DFT results

[r2SCAN] Ga5Y4Ge2 [P2/m, No. 10]: reflectivity at 450 nm = 50 %, reflectivity at 550 nm = 48 %, reflectivity at 633 nm = 51 %, reflectivity at 650 nm = 51 %
[r2SCAN] Sn4In5Sr2 [C2/m, No. 12]: average Bader charge of Sr = 1.36 e, average Bader charge of In = -0.07 e, average Bader charge of Sn = -0.59 e
[r2SCAN] Hf2V3Mn [R-3m]: magnetic ordering (Curie) temperature = 620 K, magnetic transition temperature from mean-field theory (MFT) = 1110 K, Curie–Weiss temperature = -1750 K, magnon bandwidth W = 598 meV
[r2SCAN] TiNa2Se3 [C2/m, No. 12]: volume per atom = 22 A^3/atom
[r2SCAN+rVV10 shifted to the HSE06 gap] C12H14O4S [P21, No. 4]: energy at which direct absorption first reaches 1 per micrometre = 4.82 eV, calculated E_onset − Eg = 0.06 eV, energy at which direct absorption first reaches 10 per micrometre = 4.93 eV, absorption coefficient at 589 nm from direct transitions = 0.00 per μm, ideal PCE at 0.5 μm absorber thickness (direct transitions only) = 0.0 %
[HSE06] Y2W2O9 [P21/c]: calculated direct gap Eg^dir = 4.69 eV, calculated Eg (with SOC) = 4.67 eV, calculated SOC-corrected minimum direct gap = 4.67 eV
[r2SCAN] AlGa2ZnCa [I-4m2, No. 119]: free-carrier plasma frequency = 5.09 eV, rms band velocity at the Fermi level = 10.2 ×10⁵ m/s, figure of merit ρ0λ = 20.0 ×10⁻¹⁶ Ω m², lowest plasma frequency ωp = 3.42 eV, ħω_p (max) = 5.74 eV, ρλ along the most favorable axis = 16.0 ×10⁻¹⁶ Ω m²
[r2SCAN] Y2CuAgGa2 [P3m1]: 4d orbital population per Y atom (occupied states) = 2.1, occupied Y 4d band centre relative to EF = -2.32 eV, 3d orbital population per Cu atom (occupied states) = 9.7, occupied Cu 3d band centre relative to EF = -3.16 eV, 4d orbital population per Ag atom (occupied states) = 9.7, occupied Ag 4d band centre relative to EF = -5.44 eV